* MgCuAs [Pnma]: r2SCAN, under hydrostatic pressure bulk modulus from hydrostatic compression 86 GPa
* Zr3WN6 [Cmc2_1]: r2SCAN, under hydrostatic pressure bulk modulus from hydrostatic compression 185 GPa
* Hf(CN2)2 [Pbcn]: r2SCAN, under hydrostatic pressure bulk modulus from hydrostatic compression 18 GPa
* TiGeO4 [Cmmm]: r2SCAN, under hydrostatic pressure bulk modulus from hydrostatic compression 236 GPa